S₆SeSn₄Te (#156), antimony substitutional on tin (site 4 of 4), on 1 of 16 sublattice sites / OFR2 / density of states within about 0.4 eV of the Fermi energy 0.157 states/eV per atom
Cr₃Ir (#223), lithium substitutional on iridium, on 1 of 8 sublattice sites / r²SCAN-L / density of states within about 0.4 eV of the Fermi energy 1.265 states/eV per atom
KNaLiNiO2 (I-4m2) / PBEsol (remark: doubtful: the average over energy may be far from the value at the Fermi level itself, and can even change the other way) / density of states within about 0.4 eV of the Fermi energy 0.449 states/eV per atom
Ti3AlC2 (P63/mmc), Pt substituting for Al, 1 in 8 / r²SCAN+rVV10 / density of states within about 0.4 eV of the Fermi energy 0.349 states/eV per atom
Cu₂NiZn₃ (#164), silver substitutional on copper (site 3 of 3), on 1 of 12 sublattice sites / r²SCAN+SOC / density of states within about 0.4 eV of the Fermi energy 0.340 states/eV per atom
MoNbW₆ (#123) / r²SCAN+SOC / density of states within about 0.4 eV of the Fermi energy 0.380 states/eV per atom
CoIr₂W (#38), neutral cobalt antisite on the iridium site (site 2 of 3), periodic cell with 32 atoms / r2SCAN / density of states within about 0.4 eV of the Fermi energy 0.514 states/eV per atom / spin polarisation of the electronic states near the Fermi level 10.84 % / net spin magnetic moment per cell 10.72 μB / largest atomic spin magnetic moment 1.504 μB
CaIr2Ge2 (I4/mmm), Ru substituting for Ir, 1 in 10 / r²SCAN+SOC / density of states within about 0.4 eV of the Fermi energy 0.305 states/eV per atom